We ran DFT-HSE06 on interstitial-type O defect near the boundary of non-crystalline HfO2 on non-crystalline InGaZn4O7 (host a-HfO2, depth from interface 1: 1.2 Å, bonded neighbors: 2 O at q = +2, 2 Hf and 1 Zn at q = -2) (remark: one site in one model; the glass itself may hold the carrier; includes a wider rearrangement of the stack; the defect moves or rebonds away from this site; this method missed its lab check) and found that its trap energy ET − EV for the 0/-2 transition, with respect to the a-InGaZn4O7 valence band is 1.95 eV, its thermodynamic transition level (0/-2), energy below the conduction band minimum of amorphous InGaZn4O7 is 0.52 eV, its trap energy ET − EV for the 0/-2 transition, with respect to the a-HfO2 valence band is 1.69 eV and its thermodynamic transition level (0/-2), energy below the conduction band minimum of amorphous HfO2 is 3.87 eV.
We ran r2SCAN+rVV10 on the reaction O-H* + AlMe2(OiPr) → O-AlMe(OiPr)* + CH4 (first ligand exchange) on hydroxylated monoclinic HfO2(-111), with 2.3 terminal OH and 2.3 bridging OH per nm² (simulation box cross-sectional area: 1.31 nm2) and found that its saddle-point distance R(H···C) of the bond formed in the reaction is 1.51 Å, its saddle-point distance R(Al···O) of the bond formed in the reaction is 1.91 Å, its saddle-point distance R(O···H) of the bond broken in the reaction is 1.13 Å, its saddle-point distance R(Al···C) of the bond broken in the reaction is 2.21 Å and its lower bound on the imaginary barrier frequency ω‡ is 969 cm^-1.
We ran r2SCAN+rVV10 on a Ta atom (bonded to 5 Cl, and to O of the surface) of intact adsorbed TaCl5 on InGaZnO4 (amorphous, bare surface) (adsorbed at a surface density of 0.86 × 10¹⁴ per cm²) (remark: one small patch, and a learned potential made the glass; partly dissociated, with a bond stretched by over 18%; a bond of the surface opens) and found that its shortest Ta–Cl bond is 2.25 Å, its Ta-Cl bond length (max) is 2.76 Å, its Ta–O(surf) bond length is 1.83 Å and its height along the surface normal, measured from the adsorbate-free slab's topmost heavy atom is 1.5 Å.
We ran r2SCAN+rVV10 on HfCl4 adsorbed on a full inhibitor layer of HCOOH (bound by HCOOH + OH* → CHO2* + H2O; 4.1 per nm²), less one molecule per cell, on a-SiO2 with an OH site density of 4.1 sites/nm² (1.45 nm² of surface per supercell) (remark: not checked against measurements; one patch of a glass that a learned potential made; the slab has a lower form) and found that its molecular adsorption energy (negative if bound) is -1.19 eV.
When the band of the wag of SiH2 bonded to two Ge (one mode per cell) at the reacting site after the step SiH2(g) → SiH2* (at neighbouring atoms of two dimers in one row (bare Ge and bare Ge)) on bare Si(001)-2×1 (computational cell 2.4 nm² in area) is calculated with DFT-PBEsol (remark: the product may have lower forms), the harmonic frequency is 594 cm^-1.
We ran r2SCAN+rVV10//rev-vdW-DF2 on the reaction cyclo[C(C(C)(CH3))CHCHC(C)CHCH]* + O* → cyclo[C(C(C)(CH3))CHCC(C)CHCH]* + OH* on Ru(10-11) (remark: not checked against measurements) and found that its energy of reaction with all species adsorbed separately is 0.57 eV.
When gaseous TaCl4(NSi2H6) (name: tetrachloro(disilylamido)tantalum) is calculated with B2GP-PLYP-D3(BJ)//ωB97X-D3(BJ) (remark: not checked against measurements), the ionisation energy (vertical) is 10.51 eV, the IE_ad is 9.36 eV, the vertical electron affinity is 1.85 eV, the electron affinity E(optimized neutral) − E(optimized anion) is 2.16 eV and the vertical detachment energy of the anion is 2.49 eV.
When the bimolecular gas-phase exchange Ni(CH2CHCH2)2 + SiH2Cl2 → Ni(CH2CHCH2)Cl + SiH2ClCH2CHCH2 is calculated with r2SCAN-D4//ωB97X-D3(BJ) (remark: not checked against measurements), the ΔH_rxn at 298 K is 77.0 kJ mol⁻¹.
When an O atom (bonded to 1 In and 2 Zn; 3.04 Å from the defect) at an O vacancy (charge +2; the missing O was bonded to 1 Ga and 3 Zn; nearest metals Zn at 2.2 Å, Zn at 2.4 Å, Ga at 2.7 Å, Zn at 2.9 Å and In at 3.5 Å) in a-In–Ga–Zn–O with cation ratio In:Ga:Zn = 1:2:1 is calculated with LAK on r2SCAN geometries (remark: such values missed their lab check; a learned potential made the glass), the ¹⁷O quadrupole coupling C_Q (eQV_zz/h) is 4.14 MHz.
When the reaction [C4H10O3P]* + MoO2Cl2 → Cl* + [C4H10O3P]MoO2Cl* at a full inhibitor layer of butylphosphonic acid (bound by BuPO3H2 → PC4H10O3* + ½ H2; 5.4 per nm²), less one molecule per cell, on bare (111) face of copper (1.48 nm² of surface per supercell) is calculated with optB88-vdW//r2SCAN+rVV10 (remark: not checked against measurements; the reference layer relaxed to a lower form; the top may be a constrained point on the way into the layer), the transition-state energy relative to the separated reactants is -0.06 eV.
When Ta solute at the Σ3 (112)[1-10] STGB in fcc Rh (one impurity atom per 0.71 nm²) is calculated with DFT-r2SCAN (remark: not checked against measurements), the free surface segregation energy E_seg (bulk Rh substitutional reference, most stable site on either fracture surface, exothermic negative) is -0.28 eV.
We ran CCSD(T)//PBE0-D3(BJ) on the gas-phase reaction HfCl2(NMe2)2 → HfCl2(NMe2) + NMe2 (remark: not checked against measurements) and found that its bond strength as the dissociation enthalpy at T = 298 K is 404.7 kJ mol⁻¹.
When N adatom on Mo(110) precovered with 10.7 O atoms per nm² (slab area 1.12 × 10⁻¹⁴ cm² per cell) is calculated with rev-vdW-DF2 (remark: the layer rearranges into a higher form than its reference, and a lower one may exist; the layer has a lower arrangement that the search missed), the total net Bader charge summed over the adsorbate atoms is -1.41 e, the change in surface work function after adsorption is 0.13 eV and the highest harmonic vibrational frequency of the adsorbate is 728 cm^-1.
When the reaction Si-O + H2S → Si-SH + H-O of one molecule with one Si-O bond in carbon-doped oxide (SiCOH) with two CH3 for every three Si (amorphous Si27C18O45H54 model) (for one representative 1.62 Å Si–O bond, attacked Si coordinated by 4 O, leaving O by 2 Si, Si–O–Si angle 139°) is calculated with r2SCAN+rVV10 (remark: barely checked against measurements; the glass is a bond-switching model; probably about 0.2 eV too low, to judge by coupled cluster on molecules), the energy of the activated complex relative to the free gas and the bare glass is 1.82 eV and the barrier height from the molecule's lowest-energy configuration adjacent to the bond is 2.19 eV.
We ran ωB97M-V/SMD//B3LYP-D4 on the hydrolysis of the Si–C bond in Si(CH2SiH3)2F-CH2SiH3 (a cluster model of SiC or SiCO) by water in aqueous solution (associative mechanism, in pure water, 3 extra water molecules treated explicitly) (remark: this method missed its lab check) and found that its electronic energy of the product complex relative to the isolated reactants is -113.3 kJ mol⁻¹.
When the titanium interstitial in α-alumina in R-3c is calculated with r2SCAN with HSE06 band edges (remark: a lower state may be missing; the guest may have taken a host atom's site; a further charge may be stable), the highest stable charge q is 4 e.
When the ligand exchange reaction [PtCl5(OH)]²⁻ + Cl⁻ + H⁺ → [PtCl6]²⁻ + H2O in water is calculated with LC-ωPBE-D3(BJ)/SMD//B3LYP-D4 with no outer waters and a literature proton hydration energy (remark: not checked against measurements, and ωB97M-V/SMD's mean absolute error on binding constants is 8.1 log units), the log_10 K (25 °C) is 14.3.
When the etch step (*N)2(*NH)Si(NH2) + H2O(g) → (*N)(*NH)Si(NH2)(OH) + *NH (H2O breaking the Si-N back bond (to *N)) on amorphous Si3N4 with 4.3 NH2 and 4.3 NH per nm² (at the Si that starts bonded to N at 1.71, N at 1.71, N at 1.81 and N at 1.85 Å, whose 1.85 Å bond breaks, 1.16 nm² cell) is calculated with rev-vdW-DF2//r2SCAN+rVV10 (remark: not checked against measurements; one patch of a glass that a learned potential made; one site of one small amorphous model; the surface is metastable, as it has a lower form), the pre-reaction adsorption energy (negative = favorable) is -0.66 eV.
When the aqueous cleavage of the Si-Si bond of Si(OSiH3)3-SiH3 (a cluster model of silicon under its native oxide) by HF (3 extra explicit H2O, [etchant] = 1 M, associative pathway) is calculated with LC-ωPBE-D3(BJ)/SMD//B3LYP-D4 (remark: this method missed its lab check), the activation free energy at 25 °C (largest rise from the reactants or any earlier minimum) is 115.4 kJ mol⁻¹ and the log10 of the reaction rate per bond in 1/s from the Eyring equation at 25 °C with 1 M etchant is -7.4.
When sulfur on a phosphorus site at a coherent twin boundary (CTB) on (111) in gallium phosphide in F-43m (rotation twin, charge state +1, relative to the same bulk site on the lower-energy side of the polar boundary) is calculated with HSE06 on r2SCAN geometries (VASP) (remark: not checked against measurements; uncertain by about 0.005 eV from the potential step across the fault), the E_seg (hexagonal stacking, 1.2 Å from the fault midplane toward the cation face) is -0.017 eV and the E_site (cubic stacking, 2.0 Å from the fault midplane toward the anion face) is 0.003 eV.
When the gas-phase reaction Al(N(CH3)2)2(dmap) → Al(CH3N(CH2)CH2CH(CH3)O)(N(CH3)2) + HN(CH3)2 (dmap: 1-dimethylamino-2-propoxide) is calculated with transition-state theory on PBE0-D3(BJ) with Lindemann falloff (remark: the same calculation in ωB97M-V missed its lab check on main-group rates; the saddle lies below the separated products), the base-10 logarithm of the reaction rate constant in s⁻¹ at 300 °C in N2 at 100 Pa is -1.9.